DFT (r2SCAN) gives CaAg2F8 in I422 (at 300 K) a 3rd-order/2nd-order force ratio in percent for thermal displacements with classical statistics of 18, a percentage contribution of four-phonon processes to the scattering of heat-carrying phonons of 26 and a coherences' conductivity κ$_{C}$ as a percentage of total lattice thermal conductivity of 18.